- La2NiZn3 in Pmm2: rMS-RPBEl density of states within about 0.2 eV of the Fermi level 0.802 states/eV per atom
- tetragonal Cd4SSe2Te in P4/mmm, no. 123: SG4 density of states within about 0.2 eV of the Fermi level 0.180 states/eV per atom, shear modulus (Hill average) 30.15 GPa, Young's modulus (Hill average) 78.93 GPa, elastic constant C11 106.1 GPa, elastic constant C12 60.24 GPa, elastic constant C13 41.08 GPa
- tetragonal CrAl3 intermetallic in I4/mmm, no. 139: DFT-PBEsol (remark: not the ground state) density of states within about 0.2 eV of the Fermi level 0.481 states/eV per atom, spin polarisation near the Fermi level 17.66 %, largest spin moment on one atom 2.088 μB, magnetocrystalline anisotropy (positive for an easy axis) 0.008 meV/atom, magnetocrystalline anisotropy per volume (positive for an easy axis) 0.089 MJ/m³, orbital moment of the most magnetic element -0.006 μB
- Y2FeO4 in I4/mmm, at 6 GPa: BEEF-vdW density of states within about 0.2 eV of the Fermi level 0.290 states/eV per atom, spin polarisation near the Fermi level -65.94 %, largest spin moment on one atom 2.265 μB
- hexagonal ScPdGa intermetallic in P-62m, no. 189: DFT (LDA) density of states within about 0.2 eV of the Fermi level 0.699 states/eV per atom
- hexagonal MnPdP (manganese palladium phosphide) in P-62m, no. 189, ↑↑↓: DFT-r2SCAN density of states within about 0.2 eV of the Fermi level 0.499 states/eV per atom, spin polarisation near the Fermi level 11.32 %, largest spin moment on one atom 3.922 μB
- rhombohedral Pb4SiGe3 in R3m, no. 160: SCAN density of states within about 0.2 eV of the Fermi level 0.387 states/eV per atom
- orthorhombic Ta5Bi intermetallic in Cmmm, no. 65: DFT-PBEsol density of states within about 0.2 eV of the Fermi level 0.723 states/eV per atom
- InMnAu2 in Fm-3m: TM density of states within about 0.2 eV of the Fermi level 0.400 states/eV per atom, mean Fermi velocity 8.385 10⁵ m/s, spin polarisation near the Fermi level -29.89 %, largest spin moment on one atom 3.920 μB
- Heusler FeCo2Si: DFT (LDA) (remark: doubtful: the average over energy may be far from the value at the Fermi level itself, and can even change the other way) density of states within about 0.2 eV of the Fermi level 1.409 states/eV per atom
- trigonal Sn3S4Te2 in P3m1, no. 156, +2% biaxial strain parallel to (0001), zero out-of-plane strain: SCAN+rVV10 density of states within about 0.2 eV of the Fermi level 0.234 states/eV per atom, energy relative to the unstrained cell 7.376 meV/atom, mean in-plane stress, positive in tension 2.273 GPa
- θ-TaN in P-6m2, +6.75% shear strain between [1-100] and [11-20]: SG4 density of states within about 0.2 eV of the Fermi level 0.036 states/eV per atom, energy relative to the unstrained cell 36.22 meV/atom, shear stress 16.40 GPa
- tetragonal NpFe2Si2 (neptunium iron silicide) in I4/mmm, no. 139, (001) plane strained biaxially by +1.5%: DFT-PBEsol density of states within about 0.2 eV of the Fermi level 2.104 states/eV per atom, spin polarisation near the Fermi level 72.19 %, largest spin moment on one atom 3.101 μB, energy relative to the unstrained cell 5.766 meV/atom, mean in-plane stress, positive in tension 4.479 GPa
- tetragonal CaAuGa6 intermetallic in P4/mmm, no. 123, under 10 GPa pressure: vdW-DF3-opt2 density of states within about 0.2 eV of the Fermi level 0.224 states/eV per atom
- cubic Zr7AlN2 (zirconium aluminum nitride) in Fm-3m, no. 225: DFT-r2SCAN density of states within about 0.2 eV of the Fermi level 0.833 states/eV per atom, shear modulus (Hill average) 62.72 GPa, Young's modulus (Hill average) 164.4 GPa, elastic constant C11 225.7 GPa, elastic constant C12 104.2 GPa, elastic constant C44 64.07 GPa
- hexagonal MgAuBi intermetallic in P63/mmc, no. 194: WC density of states within about 0.2 eV of the Fermi level 0.450 states/eV per atom
- tetragonal Sc2TiZnN (scandium titanium zinc nitride) in P4/mmm, no. 123: DFT-PBEsol density of states within about 0.2 eV of the Fermi level 0.486 states/eV per atom
- rock-salt ZrN in Fm-3m: AM05 density of states within about 0.2 eV of the Fermi level 0.333 states/eV per atom, mean Fermi velocity 10.20 10⁵ m/s
- trigonal Rh4NiCu5 intermetallic in P3m1, no. 156, (0001) plane strained biaxially by -0.5%: DFT-HSE06 density of states within about 0.2 eV of the Fermi level 0.418 states/eV per atom, spin polarisation near the Fermi level -10.09 %, largest spin moment on one atom 1.176 μB
- tetragonal Cu2ZnGaTe4 (copper zinc gallium telluride) in I-4, no. 82, +0.5% strain applied along the [100] axis: DFT-HSE06 density of states within about 0.2 eV of the Fermi level 0.406 states/eV per atom, energy relative to the unstrained cell 0.090 meV/atom, uniaxial stress, positive in tension 0.231 GPa
- trigonal Hf3S5Te in P3m1, no. 156: rev-vdW-DF2 density of states within about 0.2 eV of the Fermi level 0.211 states/eV per atom
- Hf6AlGaN in P3m1, on the lattice of Hf6InGaN: DFT-HSE06 density of states within about 0.2 eV of the Fermi level 0.608 states/eV per atom
- Sc2PdCu2 in I4/mmm: SOGGA density of states within about 0.2 eV of the Fermi level 0.458 states/eV per atom
- tetragonal CoNi2Ga intermetallic in P4/mmm, no. 123, (001) plane strained biaxially by -2%: LDA (VWN) density of states within about 0.2 eV of the Fermi level 1.176 states/eV per atom, mean Fermi velocity 2.008 10⁵ m/s, spin polarisation near the Fermi level -61.20 %, largest spin moment on one atom 1.147 μB
- rhombohedral Ni3N2 (nickel nitride) in R-3c, no. 167: DFT (LDA) density of states within about 0.2 eV of the Fermi level 1.149 states/eV per atom
- tetragonal SrPt2P2 (strontium platinum phosphide) in I4/mmm, no. 139: mBEEF density of states within about 0.2 eV of the Fermi level 0.374 states/eV per atom
- rhombohedral Ru3PtGa4 intermetallic in R-3m, no. 166: DFT-PBEsol density of states within about 0.2 eV of the Fermi level 0.332 states/eV per atom
- tetragonal TiNb4 intermetallic in I4/m, no. 87: WC density of states within about 0.2 eV of the Fermi level 1.603 states/eV per atom
- orthorhombic MoCr2Ge (molybdenum chromium germanide) in Ama2, no. 40, -3% biaxial strain parallel to (010), zero out-of-plane strain: DFT-r2SCAN density of states within about 0.2 eV of the Fermi level 0.606 states/eV per atom, mean in-plane stress, positive in tension -20.79 GPa
- cubic WNi7 intermetallic in Fm-3m, no. 225, +0.8% strain applied along the [111] axis: DFT-HSE06 density of states within about 0.2 eV of the Fermi level 0.301 states/eV per atom, spin polarisation near the Fermi level -52.45 %
- cubic NbOs3 intermetallic in Pm-3m, no. 221: optB88-vdW density of states within about 0.2 eV of the Fermi level 1.077 states/eV per atom, mean Fermi velocity 4.851 10⁵ m/s, shear modulus (Hill average) 168.1 GPa, Young's modulus (Hill average) 431.1 GPa, elastic constant C12 246.4 GPa, elastic constant C44 204.0 GPa
- beta-molybdenum digermanide in I4/mmm, no. 139, (100) plane strained biaxially by -2.4%: SG4 density of states within about 0.2 eV of the Fermi level 0.204 states/eV per atom, mean Fermi velocity 4.034 10⁵ m/s, energy relative to the unstrained cell 22.38 meV/atom, mean in-plane stress, positive in tension -10.38 GPa